r2SCAN gives the (123) face of Cu9 La3 Ni2 in Immm, No. 71 (NSP calculation) a surface energy γ of 1.14 J/m2.

r2SCAN gives Cs2BaZn4Ga4Sb8O32 in P1 a mass per unit volume of 6.12 g/cc, a ΔE vs. competing phases of 53 meV per atom and an energy of cohesion of 4.36 eV/atom.

PBEsol gives Al2 Ta1 Ti1 in I4/mmm, No. 139 a bulk modulus B of 145 GPa.

r2SCAN+rVV10 gives Ca2NiO3Br in P4/nmm (remark: the magnetic order is undecided) a net spin moment of 0.14 μB/atom.

r2SCAN gives the (111) face of C54 titanium disilicide (remark: on (111), next to Si and Ti) a r²SCAN co-adsorption energy of adjacent H2 fragments of -0.20 eV.

r2SCAN gives Ge1 La1 Pd2 in Pnma, No. 62 a mean atomic volume of 19.9 Å^3/atom.

r2SCAN+rVV10 predicts that Cu2 Fe1 I4 in I-4, No. 82 has a G of 12 GPa and an elastic modulus (E) of 32 GPa.

r2SCAN predicts that Ni2In3 in P-3m1 has a bulk modulus B of 110 GPa.

r2SCAN gives the (111) face of Al1 Cu1 Li2 in F-43m, No. 216 a surface energy γ of 0.83 J/m2.

r2SCAN gives Ba2 Pt1 Se1 in R-3m, No. 166 a G of 21 GPa and an elastic modulus (E) of 53 GPa.

r2SCAN gives the (101) surface of ramsdellite TiO2 in Pnma a surface energy γ of 0.66 J/m2. In experiments on TiO2 (rutile, P42/mnm), the mean surface energy is 2.2 J/m² (calorimetry).

r2SCAN gives the (101) face of Mo1 O5 S1 in P4/n, No. 85 an E_vac − E_VBM of 6.41 eV.

r2SCAN gives the (102) face of Ba3 Cd4 O7 in C2/m, No. 12 a surface energy γ of 0.74 J/m2.

r2SCAN predicts that Ga1 Hf5 La3 S10 Se3 in C2/m, No. 12 has an enthalpy of formation of -1.89 eV/atom.

HSE06 gives molybdenum trioxide (MoO3) in P2_12_12_1, No. 19 a calculated energy band gap of 3.06 eV. In the lab, MoO3 (Pnma) shows a band gap of 2.9 eV.

r2SCAN gives Ti2Co2GeTe in I-42d a calculated energy band gap of 1.26 eV.

r2SCAN+rVV10 predicts that As4 Be1 Ge2 Zn1 in I-42m, No. 121 has a mass per unit volume of 5.18 g/cc, a ΔE vs. competing phases of 14 meV per atom and an energy of cohesion of 3.46 eV/atom.

HSE06 predicts that Cu2SiTe3 in Cmc21 has an enthalpy of formation of -0.19 eV/atom.

HSE06 predicts that CsLiO in Pnma has a calculated energy band gap of 3.71 eV.

rev-vdW-DF2 gives FrRbS in Pnma a mean atomic volume of 37.7 Å^3/atom.

HSE06 predicts that Ag1 Al1 As2 Ca3 Se2 in P2/m, No. 10 has a mean atomic volume of 23.8 Å^3/atom.

r2SCAN predicts that Be1 Ge3 Hf1 Se1 Zr1 in P4/nmm, No. 129 has a mean atomic volume of 17.1 Å^3/atom.

r2SCAN predicts that the (010) face of Ca13 O48 Pb2 Tc2 Ti15 in P1, No. 1 has a surface energy γ of 1.11 J/m2.

r2SCAN+rVV10 gives O2 S1 Se1 Zr2 in P4/nmm, No. 129 a bulk modulus B of 162 GPa.